DFT results

| compound | case | experimental value | method | remark | result |
|---|---|---|---|---|---|
| bond-breaking step that turns adsorbed HCN into adsorbed CN plus hydrogen adatom on Al/Ir-terminated IrAl(110) | - | - | r2SCAN+rVV10//rev-vdW-DF2 | the same calculation in rev-vdW-DF2 missed its lab check | activation energy (Ea) relative to the adsorbed reactant state 1.03 eV; transition-state energy relative to the gas-phase reactant -0.51 eV |
| amorphous HfO2 with 6.7 OH per nm² | reaction O-H* + Hf(NMe2)4 → O-Hf(NMe2)3* + HNMe2 (Hf(NMe2)4 = tetrakis(dimethylamido)hafnium) at a full inhibitor layer of hexamethyldisilazane (bound by SiMe3(NHSiMe3) + H* → SiC3H9* + SiC3H11N; 2.5 per nm²), 1.19 nm² cell, gas at 10 Pa | - | transition-state theory on r2SCAN+rVV10 | not checked against measurements; a surface atom is drawn up, over an unknown barrier; one patch of a glass that a learned potential made; the top may be a constrained point on the way into the layer; with estimated vibrations | decadic logarithm of the reverse reaction rate constant, k in s⁻¹, at 250 °C 4.7 |
| the reaction Ru(dmpd)* + O* → Ru* + CH3C(CH2)CHC(CH2)(CH3)O* on Ru(10-15) | dmpd: 2,4-dimethylpentadienyl | - | RPBE//rev-vdW-DF2 | a much lower path may exist; an earlier saddle may be higher | ETS − EIS, with the reactants adsorbed separately as the initial state 2.43 eV |
| gas-phase dissociation AlMe2I → AlMe2 + I | - | - | ωB97M-V//ωB97X-D3(BJ) | not checked against measurements | bond dissociation energy (BDE) at 0 K 3.78 eV |
| Si(100)(2×1) with 0.5 ML NH2 and 0.5 ML H paired on each dimer, with NH2 confined to one side of the row | Cl atom (bonded to Si; Cl-Si 2.18 Å) of intact adsorbed SiH2Cl2, θ = 0.85 nm⁻² | - | r2SCAN+rVV10 | at best metastable, as a reacted form is lower | vertical position with respect to the top non-H surface atom prior to adsorption 1.6 angstrom |
| orthorhombic Ni4B3 | - | formation enthalpy -179.1 kJ/mol, or -0.2652 eV/atom (orthorhombic, 298 K) | RPBE//rev-vdW-DF2 | not checked against measurements | formation energy from the elements -0.3 eV per atom |
| gas-phase electron-impact dissociative ionization CCl + e⁻ → Cl⁺ + C + 2e⁻ | - | - | B2GP-PLYP-D3(BJ)//ωB97X-D3(BJ) | not checked against measurements | thermochemical onset at 0 K 16.91 eV |
| bare Rh(111) | etch step HF(g) → F (on 3 Rh) + H (on 3 Rh) (HF breaking its H-F bond), 0.99 nm² cell | - | r2SCAN+rVV10 | r2SCAN+rVV10's magnetism here may be an artefact | F-H separation at the saddle point (bond broken in the reaction) 1.40 angstrom; lower bound on the imaginary frequency of the first-order saddle point 657 cm-1 |
| interstitial hafnium close to the interface of m-HfO2(001) with amorphous SiO2 | site in a-SiO2 at 1.1 Å from interface no. 2, coordinated by 5 O in the +4 state and by 6 O in the -2 state | - | HSE06 | one site in one model; includes a wider rearrangement of the stack; the defect moves or rebonds away from this site; not converged with the cell's size; this method missed its lab check; includes rebonding | configuration-coordinate difference ΔQ between the +4 and +2 charge states 23.1 amu^½ Å |
| aqueous cleavage of the Si-O bond of Si(OSi(OH)3)2(OH)-OSi(OH)3 (a cluster model of SiO2) by HF2⁻ | 3 additional explicit waters, etchant concentration 1 mol/L, associative mechanism, alternative to the lowest-energy path located | - | ωB97M-V/C-PCM//B3LYP-D4 | this method missed its lab check | effective activation Gibbs energy at 25 °C (maximum rise above the lowest preceding minimum, reactants included) 53.0 kJ mol⁻¹ |
| single Ru adatom on Pd-substituted Cu(111) (Pd in 1/4 of the top layer) | - | - | r2SCAN+rVV10 | the added element's arrangement is assumed | shortest interatomic distance to Cu at the equilibrium adsorption site (lowest in energy) 2.40 angstrom; height above the topmost atom of the clean surface at the most stable adsorption site 1.76 angstrom; Bader partial charge at the energetically preferred site 0.16 e; abs(ms) of the adatom from Hirshfeld partitioning, lowest-energy adsorption site 2.63 μ_B |
| O-vacancy defect near the interface between HfSiO4 and Si(001) | 5.7 Å into the amorphous HfSiO4 from interface 2, the lower (001) face of Si against HfSiO4, at a site bonded to 2 Si, Fermi level at the VBM of Si, against O2 molecules | - | HSE06 | one site in one model; not converged with the cell's size; a lower structure may be missing; not checked against measurements | E_f (q = +2) 5.06 eV |